Computed values

amorphous 1:3:6 indium-gallium-zinc oxide, O atom (bonded to 1 Ga and 3 Zn; 1.82 Å from the defect) at an O vacancy with one H 3.7 Å away (charge -1; as H on metal; the missing O was bonded to 1 Ga and 3 Zn; the metals nearest to the vacant site are Ga at 1.3 Å, Ga at 1.7 Å, Zn at 2.3 Å, Zn at 3.3 Å and Zn at 3.4 Å)
functional: LAK on r²SCAN geometries
remark: such values missed their lab check; a learned potential made the glass; metals trap two of the electrons, and in HSE06 such forms are almost never as stable as charge +1; the sign means little, as η is near 1
¹⁷O NMR quadrupolar coupling parameter C_Q: 2.52 MHz

amorphous indium gallium oxide with an atomic In:Ga ratio of 1:5, O atom (bonded to 1 In and 2 Ga at 1.84 to 2.15 Å), non-defective cell, melt-quench realization 6
functional: r²SCAN with semicore states
remark: such values missed their lab check; a learned potential made the glass
¹⁷O NMR quadrupolar coupling parameter C_Q: 5.73 MHz

germanium (Ge), (C_Ge–C_Ge) defect complex, net magnetization 1 μB (q = -1), 0 μB (q = -2)
functional: HISS
remark: the spin is unsure; the pair isn't bound at some charges; such values missed their lab check
FWHM at 0 K of the luminescence from hole capture by a centre of charge -2: 0.14 eV

monoclinic hafnia, Te_O defect, charge +2, on the O site with 3 Hf at 2.04 to 2.14 Å, atom: Hf with 6 O at 2.02 to 2.44 Å and 1 Te at 2.60 Å, 2.5 Å from the defect
functional: r²SCAN ΔSCF
remark: such values missed their lab check, which had only other elements; the frozen core may make Hf's shifts 10 to 20% too large; less sure, as charge may have moved towards the hole
Hf 4f core-level shift (CLS) referenced to the ideal bulk crystal: 0.05 eV
screening contribution to the Hf 4f binding-energy shift with respect to the pristine crystal: -0.31 eV

silicon (Si), (Pt_Si–S_Si) defect complex, net magnetization 0 μB (q = +2), 1 μB (q = +1)
functional: DFT-HSE06
remark: such energies were too low in their lab check
vertical emission energy for recombination of a conduction band electron with the defect in charge state +2: 0.73 eV
E_opt (vertical), electron photoionization to the conduction band from charge +1: 0.98 eV
vertical optical emission energy, defect to valence band, charge +1 before capture: 0.16 eV
vertical absorption energy for exciting a valence band electron to the defect at charge +2: 0.41 eV

(101)-oriented alpha-cristobalite SiO2 with 4.9 Q3 Si-OH surface sites per nm², band of the O-H stretch of hydrogen-bonded OH bonded to Si (the lower in wavenumber of 2 such; one mode per cell) at the reacting site after the step O-H* + SiMe3(OMe) → O-SiMe2(OMe)* + CH4, cell area 1.6 nm²
functional: r²SCAN+rVV10
remark: not checked against measurements; the product may have lower forms
IR intensity per cell with the field normal to the surface: 190 km/mol

Si4O5N2 on Si(001), Si atom (bonded to 1 F at 1.62 Å and 3 Si at 2.34 to 2.46 Å; bonded to the added F; 1.2 Å into the Si from the interface) at an O vacancy with added 2 F (charge 0; 1.5 Å into the amorphous Si4O5N2 from the interface) in a stack
functional: HSE06 ΔSCF
remark: atoms' shifts narrowly missed their lab check; one small model of the interface; the frozen core made Si's shifts 12% too large in test molecules
Si 2p BE shift (zero at the mean line inside defect-free Si): 1.21 eV

step H2O* + Cl* -> HCl* + OH* over Al-terminated D0₂₃ ZrAl3(110)
functional: harmonic transition-state theory on rev-vdW-DF2
remark: this method missed its lab check on barriers
log10 k_fwd (s⁻¹ per site, unit coverages) at 200 °C: 5.7
log10 k_fwd (s⁻¹ per site, unit coverages) at 300 °C: 6.8
log10 k_fwd (s⁻¹ per site, unit coverages) at 400 °C: 7.6
log10 of the reverse rate constant in s⁻¹ at 300 °C, per site at unit coverages: 9.6

monoclinic zirconium dioxide, Pt_Zr defect, total magnetic moment 1 μB for q = -3 and 0 μB for q = -4, metastable configuration at q = -3
functional: DFT-HSE06
remark: it has rearranged away from the named sites; one charge is never the lowest (negative U); such values missed their lab check
Franck–Condon energy E_FC in final charge state -3, from the ground-state geometry of initial charge state -4: 1.22 eV
HR factor, q = -3, starting at the q = -4 geometry: 45
effective vibrational energy ħΩ of the charge -3 state along the -3/-4 configuration coordinate: 22 meV
Franck–Condon energy E_FC in final charge state -4, from the ground-state geometry of initial charge state -3: 1.45 eV
HR factor, q = -4, starting at the q = -3 geometry: 63
effective vibrational energy ħΩ of the charge -4 state along the -3/-4 configuration coordinate: 20 meV

platinum dialuminide (PtAl2) (space group Fm-3m, No. 225), Br bound to the Al vacancy
functional: PBEsol on rescaled r²SCAN geometries
remark: not checked against measurements; the lowest interstitial has a host atom off its site, which may take a high barrier to reach; in the undisturbed crystal it would dissolve less, bind to vacancies much more strongly and perhaps move faster
base-10 logarithm of the number of vacancies per host atom needed to bind half of the bromine atoms at 100 °C: -14.5
base-10 logarithm of the number of vacancies per host atom needed to bind half of the bromine atoms at 400 °C: -7.8
base-10 logarithm of the number of vacancies per host atom needed to bind half of the bromine atoms at 800 °C: -4.7

N vacancy with added O near the interface of SiO2 on Si3N4 (model 2), 0.0 Å into the a-Si3N4 from interface 1
functional: DFT-HSE06
remark: one site in one model; not checked against measurements
DFT reaction energy of passivation against O2 molecules, E_F at mid-gap in amorphous Si3N4 (negative values exothermic): -4.65 eV
energy of the passivation reaction with H2O that releases H2 (negative = exothermic), E_F at midgap of amorphous Si3N4: -2.04 eV

tantalum nitride (TaN) (space group P-62m, No. 189), Hf_Ta defect, lowest-energy inequivalent site, rich limits bounded by the elemental phases or spontaneous vacancy formation, competing compounds not considered
functional: PBEsol on r²SCAN geometries
remark: not checked against measurements; may not be converged with the cell's size
dissolution energy of Hf from bulk Hf (Ta-rich): -1.39 eV
dissolution energy of Hf from bulk Hf (N-rich): -4.08 eV

nickel disilicide (NiSi2) (space group Fm-3m, No. 225), vacancy-mediated migration of palladium, Si-site species + V_Si pair, chemical-potential range cut off by elemental precipitation or spontaneous vacancies, stability against other compounds not imposed
functional: DFT-r2SCAN
remark: this method missed its lab check; a lower, disordered structure isn't counted; may not be converged with the cell's size; diffusion in real samples may be far faster
E_a for diffusion, equilibrium c_v, Ni-rich: 2.03 eV
E_a for diffusion, equilibrium c_v, Si-rich: 2.20 eV

surface reaction CH2CHO* + O* ⟶ CH2CO* + OH* on the Pt(111) slab
functional: optB88-vdW//rev-vdW-DF2
remark: not checked against measurements
reaction energy with each species adsorbed separately: -0.61 eV

missing O atom near the interface of noncrystalline SiO2 with the β-Ga2O3(-201) surface, within a-SiO2, 3.0 Å beyond interface 1, first shell of 2 Si
functional: DFT-r2SCAN
remark: one site in one model; shallow levels aren't counted
thermodynamically stable charge state with Fermi level at the valence band edge of β-Ga2O3: 2 e
favored defect charge state with the Fermi level at E_C of β-Ga2O3: 0.00 e

N_O with added F near the a-HfO2/a-In2O3 interface, 0.6 Å into the a-In2O3 from interface 1
functional: DFT-HSE06
remark: one site in one model; its depth differs with its charge; not checked against measurements
E_b(F) at constant q = -1 (vs. free F atom, E_b > 0 means bound): 3.51 eV

Si–Si bond cleavage in the silicon cluster model SiH3-SiH3 by HF in water, without additional explicit water molecules, etchant 1 mol L⁻¹, direct path (no adduct)
functional: DLPNO-CCSD(T)/CBS//B3LYP-D4 plus ωB97M-V/SMD solvation
remark: this method missed its lab check; the change with temperature is unreliable
base-10 logarithm of the per-bond Eyring rate in s⁻¹ at 80 °C and an etchant concentration of 1 mol L⁻¹: -17.7

vitreous SrTiO3, reaction Ti-O + NH3 → Ti-NH2 + H-O of one molecule with one Ti-O bond, at one 1.77 Å bond picked for a low transition state, with the attacked Ti bonded to 5 O, and the leaving O to 1 Ti and 3 Sr at angles of 91°, 100° and 147° to the bond, with the molecule beside it, before it reacts
functional: r²SCAN+rVV10
remark: a learned potential made the glass; other bonds change too
Ti–O distance (attacked atom to leaving atom): 1.85 Å
interatomic distance from the attacked Ti center to the N of the reacting molecule: 2.82 Å
r(N_mol···H_transferred): 1.02 Å
distance d(O–H) between the leaving and transferred atoms: 2.25 Å

β-Si3N4(0001) with respective NH2 and NH surface densities of 6.0 and 6.0 nm⁻², reaction N-SiH(NH2)(NMe2)* + NH3 → N-SiH(NH2)2* + HNMe2 (co-reactant's ligand exchange; following N-H* + SiH(NMe2)3 → N-SiH(NMe2)2* + HNMe2 and then N-SiH(NMe2)2* + NH3 → N-SiH(NH2)(NMe2)* + HNMe2; the grafted Si is bonded to one NH of the surface), 1.50 nm² supercell
functional: RPBE//r²SCAN+rVV10
remark: not checked against measurements
adsorption energy E_ads of the reactant (negative = exothermic): -0.06 eV
E_rxn (non-interacting reactants to non-interacting products): -0.11 eV
E_rxn at the preferred site among those considered (non-interacting reactants to non-interacting products): -0.08 eV
reaction energy from isolated reactants to adsorbed products (before desorption): 0.02 eV
desorption energy E_des of the gaseous product: -0.13 eV

bare wurtzite ZnO(10-10) surface, surface O atom (bonded to 3 Zn, and to Si of the adsorbate; 0.2 Å above the adsorbate-free surface's top heavy atom) beside reacted SiMe3Cl (split into C3H9Si (on O) and Cl (on Zn)), surface concentration Γ = 0.75 nm⁻²
functional: HSE06 ΔSCF on r²SCAN+rVV10 geometries
remark: its lab check passed, but had no case like this; other products may be lower
O 1s BE (vs. E_vac of the adsorbate-free surface, one-point calibration to experiment): 536.56 eV
oxygen 1s core-electron binding energy shift (ΔCEBE) from the same level in the substrate: 1.19 eV

amorphous gallium zinc oxide with an atomic Ga:Zn ratio of 1:1, Zn atom (bonded to 4 O; 3.28 Å from the defect) at an O vacancy with one H 3.9 Å away (charge -1; as H on metal; the missing O was bonded to 3 Ga; the metals nearest to the vacant site are Ga at 1.3 Å, Ga at 1.5 Å, Zn at 1.8 Å, Zn at 3.2 Å and Zn at 3.3 Å)
functional: DFT-r2SCAN
remark: such values missed their lab check; a learned potential made the glass; metals trap two of the electrons
zinc-67 quadrupolar coupling C_Q: 24.7 MHz
quadrupole asymmetry parameter η: 0.08

β-Ga2O3 (space group C2/m), Al on Ga's site next to Zn on Ga's site, charge 0, spin 1/2, on the Ga site with 4 O at a mean 1.84 Å and the Ga site with 6 O at a mean 2.00 Å, about C1 symmetry, nucleus: Al with 6 O at 1.87 to 1.99 Å, part of the defect, 1.96 Å from the atom with the most spin
functional: DD-PBE0 on HSE06 geometries
remark: the isotropic part lacks core polarization
a_iso(²⁷Al): -16.8 MHz
²⁷Al anisotropic hyperfine constant b (A∥ = a + 2b): 1.03 MHz

reaction MoHCp(CO)3* → MoH(cyclo[CCHCHCHCH])(CO)3* + H* on Mo(110) precovered with 11.4 H per nm², surface cell area 1.75 nm²
functional: optB88-vdW//rev-vdW-DF2
remark: the same calculation in rev-vdW-DF2 missed its lab check on clean surfaces' barriers; the barrier may be far too high, as the path may not begin at the reactant's lowest pose
transition-state level on the energy profile, with the gas-phase reactant as zero: -2.37 eV

gallium nitride (GaN), (Fe_Ga–Ge_Ga) defect complex, charge +1, spin 5/2, about Cs symmetry, nucleus: Ga with 4 N at 1.94 to 1.95 Å, 3.19 Å from the atom with the most spin, mean of 2 alike
functional: DFT-HSE06
remark: the isotropic part lacks core polarization
gallium-69 contact hyperfine constant: 6.30 MHz
axial hyperfine coupling constant b of ⁶⁹Ga (with A∥ = a + 2b): 1.01 MHz